## monoclinic ZrO2 in P21/c, Zr-site Sc (Sc_Zr), charge 0, spin 1/2, about C1 symmetry, nucleus: Zr with 7 O at 2.04 to 2.24 Å, 2.17 Å from the atom with the most spin
hybrid DFT (HSE06) results
remark: a lower, rearranged state exists; the isotropic part lacks core polarization
Zr-91 spin-dipolar hyperfine constant A_dip (A∥ = A_iso + 2A_dip): 0.61 MHz